Simulation summary

| Crystal | Case | Functional | Remark | Result |
|---|---|---|---|---|
| clean Cu(110) + 8.4 Br/nm² | recoil ejection of Br from the surface, kick along the outward normal to the Br atom, which has 5 Br-Cu bonds to the surface and lies 0.16 Å below the highest atom, 0.72 nm² cell at 0 K, one trajectory after a recoil of 3.157 eV | r2SCAN molecular dynamics | may be off, as the trajectory didn't conserve energy well | normal translational energy E<sub>n</sub> of Br at time 221.01 fs 0.32 eV |
| initially clean asymmetric-dimer Ge(100)-p(2×2) with Br added to a coverage of 1.6 × 10¹⁴ atoms/cm² | recoil ejection of Br from the surface, kick along the outward normal to the Br atom, which has 1 Br-Ge bond to the surface and is outermost, 1.28 nm² cell at 0 K, one trajectory after a recoil of 3.845 eV | r2SCAN molecular dynamics | - | normal translational energy E<sub>n</sub> of Br at time 17.36 fs 3.16 eV; normal translational energy E<sub>n</sub> of Br at time 38.43 fs 2.16 eV; normal translational energy E<sub>n</sub> of Br at time 64.27 fs 1.36 eV; normal translational energy E<sub>n</sub> of Br at time 91.04 fs 0.86 eV; normal translational energy E<sub>n</sub> of Br at time 133.04 fs 0.57 eV |